Calculated properties

r2SCAN meta-GGA gives InSn4Te2 (R-3m) a formation energy of -0.17 eV/atom.
HSE06+D3 predicts that CdZnTe2 (R3m) has a formation energy of -0.48 eV/atom.
r2SCAN+rVV10 gives RuTeS (P2₁3, no. 198) a formation energy of -0.51 eV/atom.
r2SCAN+rVV10 predicts that Ba₄AcAsS₄ (I4/m, no. 87) has a formation energy of -2.28 eV/atom.
r2SCAN+rVV10 gives NaCa₃MgRu₂Si₂ (P4/nmm, no. 129) a formation energy of -0.46 eV/atom.
r2SCAN meta-GGA gives Y₃InAs₂Te₂ (R3̄m, no. 166) a formation energy of -1.47 eV/atom.
r2SCAN+rVV10 predicts that Hf₂Tl₂N (P3̄m1, no. 164) has a formation energy of -0.67 eV/atom.
r2SCAN+rVV10 predicts that Ta₃W₂Sn (P4/nmm, no. 129) has a formation energy of 0.00 eV/atom.
r2SCAN+rVV10 predicts that K₂Cd₃Te₄ (P3̄m1, no. 164) has a formation energy of -0.79 eV/atom.
r2SCAN+rVV10 gives WOTe₇Cl₅ (Pcca, no. 54) a formation energy of -0.68 eV/atom.
r2SCAN meta-GGA predicts that NaAg₃Bi₃AuCr₁₆O₅₆ (I4, no. 79) has a formation energy of -1.58 eV/atom.
r2SCAN meta-GGA gives ZnRe2N4 (P63/mmc) a formation energy of -0.16 eV/atom.
r2SCAN meta-GGA gives LiB₆C (Immm, no. 71) a formation energy of -0.24 eV/atom.
r2SCAN meta-GGA gives CsNb₅W₄Si₁₈N₃₆ (P6̄, no. 174) a formation energy of -1.15 eV/atom.
r2SCAN meta-GGA gives NiCu2 (Immm) a formation energy of 0.04 eV/atom.
r2SCAN meta-GGA predicts that Ta₃SiP₃ (Imm2, no. 44) (no spin) has a formation energy of -0.52 eV/atom.
r2SCAN meta-GGA predicts that KNa11Rh6F36 (R3) has a formation energy of -2.36 eV/atom.
r2SCAN meta-GGA predicts that HfTa₃PbB₄ (Imm2, no. 44) has a formation energy of -0.58 eV/atom.
r2SCAN meta-GGA predicts that Zr₁₆N₁₇ (P3̄m1, no. 164) has a formation energy of -1.85 eV/atom.
r2SCAN meta-GGA gives Ti2Nb2Re2HgBi (Cmcm) a formation energy of -0.25 eV/atom.
r2SCANh gives Ca₁₁HfC₂₄ (C2/m, no. 12) a formation energy of -0.13 eV/atom.
r2SCAN meta-GGA gives Ga₃AlTa₂Sb₂O₁₆ (P2, no. 3) a formation energy of -2.35 eV/atom.
r2SCAN+rVV10 predicts that Ba₄(CN₂)₂N (C2/m, no. 12) has a formation energy of -0.74 eV/atom.
r2SCAN meta-GGA predicts that CoZn₃Ga (R3̄m, no. 166) has a formation energy of -0.05 eV/atom.
r2SCAN meta-GGA predicts that CeUSb₂ (R3̄m, no. 166) has a formation energy of -1.07 eV/atom.
r2SCAN meta-GGA gives Ca2ThO3 (P63/mmc) a formation energy of -2.99 eV/atom.
DFT (PBEsol) gives Rh2TiIn (C2/m) a formation energy of -0.65 eV/atom.
r2SCAN+D4 predicts that BiScHfGeSe₆ (Pmn2₁, no. 31) has a formation energy of -1.09 eV/atom.
r2SCAN+rVV10 gives Cd₂(NH₃)F₄ (R3̄m, no. 166) a formation energy of -1.62 eV/atom.
r2SCAN meta-GGA predicts that ScAlTe₃ (Cmc2₁, no. 36) has a formation energy of -1.00 eV/atom.
r2SCAN+rVV10 predicts that In2IrO6 (P42/mnm) has a formation energy of -1.33 eV/atom.
r2SCAN meta-GGA predicts that Y₃Ir₄Pb₂ (I4/mmm, no. 139) has a formation energy of -0.49 eV/atom.